LaYO2(O2) (Cm) / DFT-HSE06 / calculated bandgap energy: 5.42 eV
HfSnSi4O12 (C2/c) / DFT-r2SCAN / compression modulus: 87 GPa
SiSeS (P21/c) / DD-r2SCANH with spin-orbit coupling / calculated bandgap energy: 4.18 eV
Cd1 Mg2 Se4 Zn1 (I-42m), temperature: 300 / DFT-HSE06 / HSE06 κ_ph(300 K) along the crystallographic c axis from the Peierls–Boltzmann equation: 6.79 W m-1 K-1